{"compound": "Ca₃Pb₃Bi₆Te₁₆", "space_group": "R-3m", "method": "r2SCAN", "bulk modulus [GPa]": 31}
{"compound": "YGaF₆", "space_group": "R-3", "method": "r2SCAN", "bulk modulus [GPa]": 12}
{"compound": "GaTh₂N₂", "space_group": "P4/nmm", "method": "LDA", "bulk modulus [GPa]": 172}
{"compound": "Ti₈Al₂Sn₃N₄", "space_group": "Pm", "method": "r2SCAN", "bulk modulus [GPa]": 152}